First-principles data

formula	case	method	remark	relative electronic energy of the singlet (quintet = 0) [eV]
gaseous MoCl3(NCMe)2⁻	quintet, in loosely held pieces, anion of: bis(acetonitrile)trichloromolybdenum	B2GP-PLYP-D3(BJ)//ωB97X-D3(BJ)	the singlet is spin-contaminated, so the true gap may differ much; a ground state's spin is unsure	0.17